Calculated properties

Compound, Space group, Functional, Hole eff. mass (directional harmonic avg.) [m₀]
InGa2P3, R3, PBEsol, 0.221